Compound & System & Functional & Remark & Result \\
\hline
F adsorbed on clean Ag(111), coverage 20.8 nm⁻² & reaction 1/2 F2(g) → F(surface), 0.86 nm² cell & RPBE//r2SCAN+rVV10 & r2SCAN+rVV10 missed its lab check; a rebuilt layer, which a real surface needn't reach & cumulative average reaction energy up to this coverage, starting from zero -1.89 eV; interval-averaged reaction energy (coverage from 13.9/nm² to the current coverage) -1.74 eV \\
clean rutile SnO2(110) surface after O → 2 F exchange at 1.6 O sites per nm² & reaction O(surface) + F2(g) → 2 F(surface) + 1/2 O2(g), 1.29 nm² cell & RPBE//r2SCAN+rVV10 & not checked against measurements; sensitive to the slab's thickness & cumulative average reaction energy up to this coverage, starting from zero -4.58 eV \\
Br adsorbed on clean Mo(100), coverage 5.1 nm⁻² & reaction 1/2 Br2(g) → Br(surface), 0.79 nm² cell & RPBE//r2SCAN+rVV10 & r2SCAN+rVV10 missed its lab check; r2SCAN+rVV10's magnetism here may be an artefact & cumulative average reaction energy up to this coverage, starting from zero -2.52 eV; interval-averaged reaction energy (coverage from 2.5/nm² to the current coverage) -2.48 eV \\
Cl-covered 4H-SiC(11-20) (bare starting surface, 7.5 Cl nm⁻²) & reaction 1/2 Cl2(g) → Cl(surface), 1.07 nm² cell & RPBE//r2SCAN+rVV10 & r2SCAN+rVV10 missed its lab check on metals & cumulative average reaction energy up to this coverage, starting from zero -1.69 eV; interval-averaged reaction energy (coverage from 3.7/nm² to the current coverage) -1.57 eV \\
bare TaN(100) in the cubic structure following fluorine adsorption, 20.8 × 10¹⁴ cm⁻² F added & reaction F(g) → F(surface), 0.77 nm² cell & r2SCAN+rVV10 & not checked against measurements; a rebuilt layer, which a real surface needn't reach; r2SCAN+rVV10's magnetism here may be an artefact; the slab may be too thin; the starting surface has a lower form & cumulative average reaction energy up to this coverage, starting from zero -5.50 eV \\
NiSi(010) (Pnma, b < a and b < c) with 28.3 O atoms per nm² adsorbed on the clean surface & reaction 1/2 O2(g) → O(surface), 1.13 nm² cell & r2SCAN+rVV10 & not checked against measurements; a rebuilt layer, which a real surface needn't reach; r2SCAN+rVV10's magnetism here may be an artefact; the starting surface has a lower form & cumulative average reaction energy up to this coverage, starting from zero -4.01 eV; interval-averaged reaction energy (coverage from 21.3/nm² to the current coverage) -3.93 eV \\
bare 2×2-reconstructed Si(111) containing adatoms and rest atoms, following bromine adsorption to 5.2 × 10¹⁴ cm⁻² & reaction Br(g) → Br(surface), 1.53 nm² cell & RPBE//r2SCAN+rVV10 & r2SCAN+rVV10 missed its lab check on metals; a rebuilt layer, which a real surface needn't reach & cumulative average reaction energy up to this coverage, starting from zero -2.99 eV \\
bromine-modified amorphous Al2O3 (bare starting surface, 0.9 substitutions/nm², each replacing one O with 2 Br) & reaction O(surface) + 2 HBr(g) → 2 Br(surface) + H2O(g), 1.11 nm² cell & rev-vdW-DF2//r2SCAN+rVV10 & not checked against measurements; a rebuilt layer, which a real surface needn't reach; one patch of a glass that a learned potential made & cumulative average reaction energy up to this coverage, starting from zero -1.99 eV \\